Calculated properties

At the LAK on r2SCAN geometries level, an In atom (bonded to 6 O; 3.02 Å from the defect) at interstitial H (charge -1; as a hydroxyl; nearest metals In at 2.4 Å, Zn at 2.5 Å, Ga at 2.6 Å, Zn at 2.9 Å and In at 3.0 Å) in InGaZnO₄ in the amorphous state (remark: such values missed their lab check, which had only other elements; a learned potential made the glass; the structure isn't a minimum in HSE06; it may ionize in a larger cell; metals trap two of the electrons, and in HSE06 such forms are almost never as stable as charge +1) shows a nuclear quadrupole interaction constant C_Q(¹¹⁵In) of -266 MHz.